Computed values

monoclinic SnInS₃ (C2/m, monoclinic)
functional: vdW-DF-cx
average electron effective mass: 0.27 m₀

monoclinic Cd₄BeMgS₆ (Cm, monoclinic), at the lattice parameters of MgBeHg₄S₆
functional: HSE06 hybrid DFT
average electron effective mass: 0.22 m₀

triclinic C₁₆H₁₀ZnN₄O₂ (P-1, triclinic), under uniaxial strain of -2.4% in the [100] direction
functional: rVV10
remark: doubtful
average electron effective mass: 5.58 m₀

C8H6Se2 (P21/c), at 4 GPa
functional: r2SCAN+D3(BJ)
remark: doubtful: two programs disagree under rVV10
average electron effective mass: 1.51 m₀

monoclinic C₄H₇N₃Se₂ (P2₁/c, monoclinic)
functional: rMS-RPBEl
remark: doubtful: the cells may differ in a second way, such as a distortion that only some of them made, so their differences needn't come from the stated change
average electron effective mass: 0.63 m₀

B7NP6 (I-4m2)
functional: AK13
average electron effective mass: 0.41 m₀

elpasolite-type BiKCs₂Br₆
functional: HSE06 hybrid DFT
average electron effective mass: 0.51 m₀

orthorhombic HfSn₃O₈ (C222, orthorhombic), at the lattice parameters of Sn₃GeO₈
functional: BLYP
average electron effective mass: 0.36 m₀

monoclinic BiSeI (P2₁/m, monoclinic), -1% (100) biaxial strain
functional: rev-vdW-DF2
average electron effective mass: 0.21 m₀

tetragonal ZrHfO₄ (P4/nmm, tetragonal)
functional: r2SCAN meta-GGA
average electron effective mass: 0.98 m₀

orthorhombic C₂HCl₅ (Pnma, orthorhombic), under an applied pressure of 1.5 GPa
functional: r2SCAN+rVV10+SOC
average electron effective mass: 2.10 m₀

hcp Ar (P63/mmc)
functional: HSEsol
average electron effective mass: 0.60 m₀
experimental value: Ar (solid, Fm-3m): electron mass = 0.5 m_e (from Wannier series of Xe impurity, impurity exciton spectra)